First-principles data

Calculations on RhHfGe (P-62m, no. 189) (under biaxial strain of +1% in the (0001) plane) with SevenNet-0 (machine-learned potential) yield an energy relative to the unstrained structure of 1.479 meV/atom and a half-trace of the in-plane stress tensor (compression negative) of 1.381 GPa.

Calculations on matlockite-type LaOCl ((100) biaxial strain, ε<sub>∥</sub> = +4.5%, ε<sub>⊥</sub> = 0) with LAK yield an energy relative to the unstrained structure of 36.34 meV/atom and a half-trace of the in-plane stress tensor (compression negative) of 5.808 GPa.

With rigid-ion Morse (force field), we obtain for ZnMgO<sub>2</sub> (P3m1, no. 156) (under biaxial strain of +1% in the (0001) plane) an energy relative to the unstrained structure of 1.022 meV/atom and a half-trace of the in-plane stress tensor (compression negative) of 1.341 GPa.

Calculations on TiZrHf<sub>2</sub>S<sub>8</sub> (P2/m, no. 10) (+2.25% shear deformation between [010] and [001]) with PET-OMAD-S+D3(BJ) (machine-learned potential) yield an energy relative to the unstrained structure of 0.647 meV/atom and a shearing stress (τ) of 0.468 GPa.

With DFT (r2SCAN), we obtain for SnCd<sub>2</sub>Pb<sub>2</sub>Te<sub>5</sub> (R3m, no. 160) (under biaxial strain of -1.5% in the (0001) plane) an energy relative to the unstrained structure of 3.394 meV/atom and a half-trace of the in-plane stress tensor (compression negative) of -1.103 GPa.

Calculations on W<sub>2</sub>GaCuO<sub>8</sub> (P2, no. 3) (+0.75% shear deformation between [001] and [010]) with RPBE yield an energy relative to the unstrained structure of 0.121 meV/atom and a shearing stress (τ) of 0.446 GPa.

With PET-OMat-S (machine-learned potential), we obtain for V<sub>3</sub>Nb<sub>2</sub>TaN<sub>6</sub> (Pm, no. 6) (uniaxially strained by -3% along [010], zero transverse strain) an energy relative to the unstrained structure of 18.73 meV/atom and a uniaxial stress σ (positive in tension) of -20.94 GPa.

Calculations on ZnMg<sub>2</sub>O<sub>3</sub> (P-3m1, no. 164) (under biaxial strain of +1% in the (0001) plane) with PET-OMat-S (machine-learned potential) yield an energy relative to the unstrained structure of 2.099 meV/atom and a half-trace of the in-plane stress tensor (compression negative) of 3.362 GPa.

Calculations on GaInS<sub>3</sub> (R-3, no. 148) (+0.75% [0001] uniaxial strain) with r2SCAN+D3(BJ) yield an energy relative to the unstrained structure of 0.418 meV/atom and a uniaxial stress σ (positive in tension) of 0.899 GPa.

With DFT (r2SCAN), we obtain for ZrHfN<sub>2</sub> (P-6m2, no. 187) (uniaxially strained by -3% along [0001], zero transverse strain) (remark: doubtful) an energy relative to the unstrained structure of 20.50 meV/atom.

Calculations on GaAlAsSb (Pmm2) (-1% biaxial strain in the (001) plane) with DFT (LDA) yield an energy relative to the unstrained structure of 1.634 meV/atom and a half-trace of the in-plane stress tensor (compression negative) of -1.054 GPa.

With DFT (r2SCAN), we obtain for zinc-blende BN ((111) biaxial strain, ε<sub>∥</sub> = +3%, ε<sub>⊥</sub> = 0) an energy relative to the unstrained structure of 32.83 meV/atom and a half-trace of the in-plane stress tensor (compression negative) of 28.38 GPa.